[LDA] InB₄N₅ (R3m), constrained to the GaB₄N₅ lattice (remark: doubtful: the gap is so narrow that the bands may be crossed or inverted): calculated smallest direct gap = 0.131 eV